DFT results

* indium phosphide, phosphorus-site silicon, charge 0, spin 1/2, about Cs symmetry, nucleus: In with 1 Si at 2.55 Å and 3 P at 2.57 Å, 2.55 Å from the atom with the most spin: PBEsol on HSE06 geometries (remark: sensitive to the k-mesh; rough, as it's sensitive to the k-mesh; the isotropic part lacks core polarization) A_iso(¹¹⁵In) -43.5 MHz, anisotropic ¹¹⁵In hyperfine interaction constant b (A∥ = a + 2b) -1.00 MHz
* bixbyite indium oxide, indium-site gallium neighboring oxygen-site nitrogen, charge +2, spin 1/2, on the In site with 6 O at a mean 2.19 Å, about C1 symmetry, nucleus: In with 5 O at 2.10 to 2.17 Å, 3.04 Å from the atom with the most spin: PBEsol on HSE06 geometries (remark: the isotropic part lacks core polarization) A_iso(¹¹⁵In) 0.53 MHz, anisotropic ¹¹⁵In hyperfine interaction constant b (A∥ = a + 2b) 4.97 MHz